DFT results

At the transition-state theory on HSE06-D3(BJ)//r²SCAN+rVV10 level, the reaction [C4H12NSi]* + Mo(CO)6 → [C4H12NSi]Mo(CO)5* + CO at a full inhibitor layer of bis(dimethylamino)dimethylsilane (bound by SiMe2(NMe2)2 + H* → SiC4H12N* + C2H7N; 2.1 per nm²), less one molecule per cell, on OH-terminated amorphous SiO2 (4.1 OH nm⁻²) (1.45 nm² surface unit cell, gas-phase pressure of 10 Pa) (remark: not checked against measurements; an unconfirmed saddle; one patch of a glass that a learned potential made; the reference layer relaxed to a lower form; the slab has a lower form; with estimated vibrations) shows a log10 of the net rate per site in s⁻¹, ignoring competing reactions (150 °C) of -14.4, a log10 of the net rate per site in s⁻¹, ignoring competing reactions (250 °C) of -11.6 and a log10 of the net rate per site in s⁻¹, ignoring competing reactions (350 °C) of -9.7.